Computed values

[r²SCAN+rVV10] Ag adatom on single-layer 1T-ZrS₂ (remark: may depend on the cell and k-mesh): distance to the nearest S atom (at its lowest site) = 2.48 Å, height above the clean surface's outermost atom (at its lowest site) = 1.15 Å, Bader charge (at its lowest site) = 0.50 e, magnitude of its Hirshfeld spin moment (at its lowest site) = 0.00 μB
[r²SCAN+rVV10] Mn/ML-MoS₂ (single adatom) at 1.5% biaxial tension (remark: may depend on the cell and k-mesh; functionals disagree on its spin): distance to the nearest S atom (at its lowest site) = 2.51 Å, height above the clean surface's outermost atom (at its lowest site) = 1.65 Å, Bader charge (at its lowest site) = 0.80 e, magnitude of its Hirshfeld spin moment (at its lowest site) = 5.33 μB